formula & space group & theory & result \\
\hline
Zr$_{3}$TaMn$_{8}$ & Cm, monoclinic & DFT (r2SCAN) & log moment slope with log volume 1.51; hydrostatic bulk modulus 82.9 GPa \\
La$_{4}$SiSb$_{2}$ & I$\bar{4}$2d, tetragonal & DFT (r2SCAN) & mean spins with what they induce (La) 0.28 μB \\